According to DFT (r2SCAN), an O atom (bonded to 3 In and 1 Ga; 2.97 Å from the defect) at an O vacancy (charge +2; the missing O was bonded to 2 In and 1 Ga; nearest metals In at 2.2 Å, In at 2.2 Å, Ga at 2.9 Å, In at 3.1 Å and Ga at 3.2 Å) in amorphous In-Ga oxide (In:Ga = 2:1) (remark: not checked against measurements; a learned potential made the glass; without the cell's charged background, about 0.2 eV higher per unit of positive charge; with the core hole its sign may differ) has an initial-state O 1s binding-energy shift (relative to its element's mean in the defect-free film) of 0.48 eV and an initial-state O 1s binding-energy shift (relative to the same atom without the defect) of 0.35 eV. According to DFT (r2SCAN), an O atom (bonded to 3 In and 1 Ga; 3.61 Å from the defect) at interstitial H (charge +1; as a hydroxyl; nearest metals Ga at 2.3 Å, Ga at 2.4 Å, In at 2.5 Å, Ga at 3.0 Å and In at 3.0 Å) in a-InGaO (In:Ga = 1:2) (remark: not checked against measurements; a learned potential made the glass; without the cell's charged background, about 0.2 eV higher per unit of positive charge; with the core hole its sign may differ) has an initial-state O 1s binding-energy shift (relative to its element's mean in the defect-free film) of -0.16 eV and an initial-state O 1s binding-energy shift (relative to the same atom without the defect) of 0.06 eV. According to DFT (r2SCAN), an O atom (bonded to 2 In and 2 Zn; 3.26 Å from the defect) at an O vacancy with one H 2.4 Å away (charge -1; as H on metal; the missing O was bonded to 1 In and 3 Zn; the metals nearest to the vacant site are In at 1.7 Å, Zn at 1.8 Å, Zn at 2.0 Å, Zn at 2.3 Å and In at 3.3 Å) in amorphous In-Zn oxide (In:Zn = 1:3) (remark: not checked against measurements; a learned potential made the glass; it may ionize in a larger cell; metals trap two of the electrons, and in HSE06 such forms are almost never as stable as charge +1; without the cell's charged background, about 0.2 eV higher per unit of positive charge; with the core hole its sign may differ) has an initial-state O 1s binding-energy shift (relative to its element's mean in the defect-free film) of -0.12 eV and an initial-state O 1s binding-energy shift (relative to the same atom without the defect) of -0.28 eV. According to DFT (r2SCAN), an O atom (bonded to 2 In and 2 Ga; 3.10 Å from the defect) at an O vacancy (charge 0; the missing O was bonded to 1 In, 2 Ga and 1 Zn; nearest metals Ga at 1.5 Å, Zn at 1.8 Å, In at 2.3 Å, Ga at 2.8 Å and Zn at 3.1 Å) in amorphous mixed oxide of indium, gallium and zinc in the atomic proportions 1:4:1 (remark: not checked against measurements; a learned potential made the glass; with the core hole its sign may differ) has an initial-state O 1s binding-energy shift (relative to its element's mean in the defect-free film) of -0.12 eV and an initial-state O 1s binding-energy shift (relative to the same atom without the defect) of 0.04 eV. According to DFT (r2SCAN), an O atom (bonded to 4 Zn; 3.25 Å from the defect) at an O vacancy (charge +2; the missing O was bonded to 4 Zn; nearest metals Zn at 1.9 Å, Zn at 2.1 Å, Zn at 2.4 Å, Zn at 3.0 Å and Zn at 3.3 Å) in a-GaZnO (Ga:Zn = 1:2) (remark: not checked against measurements; a learned potential made the glass; without the cell's charged background, about 0.2 eV higher per unit of positive charge; with the core hole its sign may differ) has an initial-state O 1s binding-energy shift (relative to its element's mean in the defect-free film) of 0.63 eV and an initial-state O 1s binding-energy shift (relative to the same atom without the defect) of -0.18 eV. At the DFT (r2SCAN) level, an O atom (bonded to 2 Ga and 1 Zn; 2.93 Å from the defect) at an O vacancy (charge 0; the missing O was bonded to 3 Ga; nearest metals Ga at 1.5 Å, Ga at 1.5 Å, Ga at 2.4 Å, Ga at 2.9 Å and Ga at 3.3 Å) in amorphous Ga-Zn oxide (Ga:Zn = 5:1) (remark: not checked against measurements; a learned potential made the glass; with the core hole its sign may differ) shows an initial-state O 1s binding-energy shift (relative to its element's mean in the defect-free film) of -0.57 eV and an initial-state O 1s binding-energy shift (relative to the same atom without the defect) of -0.29 eV. According to DFT (r2SCAN), an O atom (bonded to 3 Ga; 2.82 Å from the defect) at an O vacancy with one H 2.4 Å away (charge -1; as H on metal; the missing O was bonded to 4 Ga; the metals nearest to the vacant site are Ga at 1.2 Å, Ga at 1.5 Å, Ga at 3.2 Å, Ga at 3.4 Å and Ga at 3.4 Å) in am-Ga2O3 (remark: not checked against measurements; a learned potential made the glass; metals trap two of the electrons; without the cell's charged background, about 0.2 eV higher per unit of positive charge; with the core hole its sign may differ) has an initial-state O 1s binding-energy shift (relative to its element's mean in the defect-free film) of 0.42 eV and an initial-state O 1s binding-energy shift (relative to the same atom without the defect) of 0.11 eV. At the DFT (r2SCAN) level, an O atom (bonded to 1 In and 3 Zn; 3.28 Å from the defect) at interstitial H (charge -1; as a hydroxyl; nearest metals Zn at 2.4 Å, Zn at 2.4 Å, Zn at 2.4 Å, Zn at 2.4 Å and In at 2.5 Å) in a-InZnO (In:Zn = 1:2) (remark: not checked against measurements; a learned potential made the glass; it may ionize in a larger cell; metals trap two of the electrons, and in HSE06 such forms are almost never as stable as charge +1; without the cell's charged background, about 0.2 eV higher per unit of positive charge; with the core hole its sign may differ) shows an initial-state O 1s binding-energy shift (relative to its element's mean in the defect-free film) of -0.06 eV and an initial-state O 1s binding-energy shift (relative to the same atom without the defect) of 0.01 eV. At the DFT (r2SCAN) level, an O atom (bonded to 1 In and 2 Ga; 2.85 Å from the defect) at interstitial H (charge -1; as a hydroxyl; nearest metals Ga at 2.5 Å, Ga at 2.6 Å, Ga at 2.8 Å, Ga at 3.0 Å and Ga at 3.2 Å) in amorphous In-Ga oxide (In:Ga = 1:5) (remark: not checked against measurements; a learned potential made the glass; metals trap two of the electrons, and in HSE06 such forms are almost never as stable as charge +1; includes a lasting rearrangement of the glass; without the cell's charged background, about 0.2 eV higher per unit of positive charge; with the core hole its sign may differ) shows an initial-state O 1s binding-energy shift (relative to its element's mean in the defect-free film) of -0.12 eV and an initial-state O 1s binding-energy shift (relative to the same atom without the defect) of 0.19 eV. According to DFT (r2SCAN), an O atom (bonded to 2 In and 1 Ga; 3.94 Å from the defect) at an O vacancy (charge 0; the missing O was bonded to 2 In and 1 Ga; nearest metals In at 1.9 Å, In at 2.1 Å, Ga at 2.1 Å, In at 3.4 Å and In at 3.5 Å) in a-InGaO (In:Ga = 3:1) (remark: not checked against measurements; a learned potential made the glass; it may ionize in a larger cell; with the core hole its sign may differ) has an initial-state O 1s binding-energy shift (relative to its element's mean in the defect-free film) of -0.12 eV and an initial-state O 1s binding-energy shift (relative to the same atom without the defect) of -0.04 eV. According to DFT (r2SCAN), an O atom (bonded to 2 Ga and 1 Zn; 3.08 Å from the defect) at interstitial H (charge -1; as H on metal; nearest metals Ga at 1.6 Å, Ga at 2.7 Å, Zn at 2.8 Å, Zn at 3.0 Å and Ga at 3.0 Å) in amorphous Ga-Zn oxide (Ga:Zn = 2:1) (remark: not checked against measurements; a learned potential made the glass; usually not the lowest form at this charge; includes a lasting rearrangement of the glass; without the cell's charged background, about 0.2 eV higher per unit of positive charge; with the core hole its sign may differ) has an initial-state O 1s binding-energy shift (relative to its element's mean in the defect-free film) of -0.24 eV and an initial-state O 1s binding-energy shift (relative to the same atom without the defect) of 0.03 eV. At the DFT (r2SCAN) level, an O atom (bonded to 2 In and 2 Zn; 2.84 Å from the defect) at interstitial H (charge -1; as a hydroxyl; nearest metals Zn at 2.5 Å, Zn at 2.5 Å, Zn at 2.7 Å, Ga at 2.8 Å and In at 3.1 Å) in amorphous mixed oxide of indium, gallium and zinc in the atomic proportions 1:1:2 (remark: not checked against measurements; a learned potential made the glass; it may ionize in a larger cell; metals trap two of the electrons, and in HSE06 such forms are almost never as stable as charge +1; includes a lasting rearrangement of the glass; without the cell's charged background, about 0.2 eV higher per unit of positive charge; with the core hole its sign may differ) shows an initial-state O 1s binding-energy shift (relative to its element's mean in the defect-free film) of -0.15 eV and an initial-state O 1s binding-energy shift (relative to the same atom without the defect) of -0.16 eV. According to DFT (r2SCAN), an O atom (bonded to 4 Zn; 3.70 Å from the defect) at interstitial H (charge -1; as a hydroxyl; nearest metals Zn at 2.3 Å, Zn at 2.3 Å, Zn at 2.4 Å, Zn at 2.4 Å and Zn at 2.5 Å) in a-GaZnO (Ga:Zn = 1:5) (remark: not checked against measurements; a learned potential made the glass; it may ionize in a larger cell; metals trap two of the electrons, and in HSE06 such forms are almost never as stable as charge +1; includes a lasting rearrangement of the glass; without the cell's charged background, about 0.2 eV higher per unit of positive charge; with the core hole its sign may differ) has an initial-state O 1s binding-energy shift (relative to its element's mean in the defect-free film) of 0.09 eV and an initial-state O 1s binding-energy shift (relative to the same atom without the defect) of -0.24 eV. According to DFT (r2SCAN), an O atom (bonded to 2 In, 1 Ga and 1 Zn; 3.63 Å from the defect) at interstitial H (charge +1; as a hydroxyl; nearest metals Ga at 2.4 Å, In at 2.5 Å, Zn at 2.6 Å, Zn at 2.7 Å and In at 3.2 Å) in amorphous mixed oxide of indium, gallium and zinc in the atomic proportions 2:1:3 (remark: not checked against measurements; a learned potential made the glass; includes a lasting rearrangement of the glass; without the cell's charged background, about 0.2 eV higher per unit of positive charge; with the core hole its sign may differ) has an initial-state O 1s binding-energy shift (relative to its element's mean in the defect-free film) of 0.33 eV and an initial-state O 1s binding-energy shift (relative to the same atom without the defect) of 0.00 eV. At the DFT (r2SCAN) level, an O atom (bonded to 1 In, 2 Ga and 1 Zn; to 1 In, 1 Ga and 1 Zn without the defect; 3.33 Å from the defect) at interstitial H (charge +1; as a hydroxyl; nearest metals Ga at 2.6 Å, In at 2.7 Å, In at 2.7 Å, Zn at 3.2 Å and Ga at 3.2 Å) in amorphous mixed oxide of indium, gallium and zinc in the atomic proportions 2:3:1 (remark: not checked against measurements; a learned potential made the glass; includes a lasting rearrangement of the glass; without the cell's charged background, about 0.2 eV higher per unit of positive charge; with the core hole its sign may differ) shows an initial-state O 1s binding-energy shift (relative to its element's mean in the defect-free film) of 0.02 eV and an initial-state O 1s binding-energy shift (relative to the same atom without the defect) of 0.07 eV. According to DFT (r2SCAN), an O atom (bonded to 4 Zn; 3.93 Å from the defect) at interstitial H (charge -1; as a hydroxyl; nearest metals Zn at 2.4 Å, Zn at 2.6 Å, Zn at 2.7 Å, Zn at 2.9 Å and Zn at 3.0 Å) in amorphous In-Zn oxide (In:Zn = 1:5) (remark: not checked against measurements; a learned potential made the glass; it may ionize in a larger cell; metals trap two of the electrons, and in HSE06 such forms are almost never as stable as charge +1; without the cell's charged background, about 0.2 eV higher per unit of positive charge; with the core hole its sign may differ) has an initial-state O 1s binding-energy shift (relative to its element's mean in the defect-free film) of -0.12 eV and an initial-state O 1s binding-energy shift (relative to the same atom without the defect) of -0.09 eV.